pristine (010) facet of β-phase Ga₂O₃, surface Ga atom (bonded to 4 O; 0.3 Å below the adsorbate-free surface's top heavy atom) beside intact adsorbed hexafluoroacetylacetone (enol), θ = 0.73 nm⁻² / PBEsol ΔSCF on r²SCAN+rVV10 geometries (remark: its lab check passed, but had no case like this; the surface is metastable, as it has a lower form; at best metastable, as a reacted form is lower; a bond of the surface opens) / ΔBE(Ga 2p3/2) vs. the substrate peak: 0.44 eV
GaN(101̄0) (clean surface), surface Ga atom (bonded to 3 N, and to O of the adsorbate; level with the adsorbate-free surface's top heavy atom) beside intact adsorbed CoCp(CO)2, θ = 1.01 nm⁻² / PBEsol ΔSCF on r²SCAN+rVV10 geometries (remark: its lab check passed, but had no case like this) / ΔBE(Ga 2p3/2) vs. the substrate peak: 0.46 eV